Simulation summary

Si dangling bond (backed by two Si and one Ge) with added H near the interface of SiO2 on Si0.5Ge0.5(001) strained to Si, 0.8 Å into the Si0.5Ge0.5 from interface 2 by r²SCAN (remark: one site in one model; a lower structure may be missing; the same calculation in HSE06 missed its lab check) => binding energy of H relative to an interstitial H 8.4 Å into the Si0.5Ge0.5, EF at the VBM of Si0.5Ge0.5 (positive = bound) 2.55 eV, energy to release H into an interstitial site 8.4 Å into Si0.5Ge0.5, Fermi level mid-gap in Si0.5Ge0.5 2.41 eV, hydrogen binding energy (> 0 if bound) relative to the interstitial 8.4 Å within Si0.5Ge0.5, EF at the CBM of Si0.5Ge0.5 1.99 eV